At the r2SCAN meta-GGA level, orthorhombic CaCo₂Ga₃ (Cmcm) shows an exothermicity of the N₂ uptake reaction of 2.31 eV per molecule and a N₂ uptake by weight in the first reaction step of 3.8 %.
According to r2SCAN meta-GGA, L21 Ni₂TaAl has an exothermicity of the N₂ uptake reaction of 6.26 eV per molecule and a N₂ uptake by weight in the first reaction step of 0.9 %.
At the r2SCAN meta-GGA level, TaMnGe (P-62m) shows an exothermicity of the N₂ uptake reaction of 4.03 eV per molecule and a N₂ uptake by weight in the first reaction step of 4.5 %.
According to r2SCAN meta-GGA, cubic Sc₄Pt₇Ge₆ (Im-3m) has an exothermicity of the N₂ uptake reaction of 3.71 eV per molecule and a N₂ uptake by weight in the first reaction step of 1.4 %.
At the r2SCAN meta-GGA level, cubic Mn₂CoAl (F-43m) shows an exothermicity of the N₂ uptake reaction of 5.34 eV per molecule and a N₂ uptake by weight in the first reaction step of 7.2 %.
According to r2SCAN meta-GGA, rhombohedral Mn₅Co₂ (R-3m) has an exothermicity of the N₂ uptake reaction of 3.02 eV per molecule and a N₂ uptake by weight in the first reaction step of 1.2 %.
At the r2SCAN meta-GGA level, cubic Sr₃Ir₄Si₄ (I-43m) shows an exothermicity of the N₂ uptake reaction of 4.37 eV per molecule and a N₂ uptake by weight in the first reaction step of 2.4 %.
According to r2SCAN meta-GGA, cubic Sc₄Pd₇Ge₆ (Im-3m) has an exothermicity of the N₂ uptake reaction of 4.55 eV per molecule and a N₂ uptake by weight in the first reaction step of 4.1 %.